First-principles data

Compound, Symmetry, System, Method, Result
HfSnO4, Pmmn, -, MACE-MPA-0 (machine-learned potential), formation enthalpy -2.66 eV/atom
ZrMoN2, R-3m, -, PET-MAD-S 1.6 (machine-learned potential), formation enthalpy -1.07 eV/atom
Cu3AsP2Cl2, Fmm2, -, PBE, lattice parameter along the a axis 6.682 Å; b 8.060 Å; cell length c 12.35 Å; ρ_calc 3.978 g/cm3; average nearest-neighbor distance ⟨d_NN⟩ 2.315 Å; shortest bond length from As to its first coordination sphere 2.293 Å
rock-salt YN, -, "[110] axis strained by -4.5%, remaining dimensions unchanged", MACE-MPA-0 (machine-learned potential), energy difference ΔE with respect to the unstrained lattice 33.24 meV/atom; uniaxial tensile stress (negative in compression) -16.83 GPa
CoCu, P-6m2, -, r2SCAN+rVV10, formation enthalpy 0.11 eV/atom
B4N3As, P3m1, -, PET-OMat-S (machine-learned potential), volume 7.6 Å³/atom
Sr2HfRuO6, C2/m, +2% (001) biaxial strain, r2SCAN, calculated band gap 0.00 eV
ordered W0.75Mo0.25Si2, P2/m, -, PET-OMat-S (machine-learned potential), volume 13.7 Å³/atom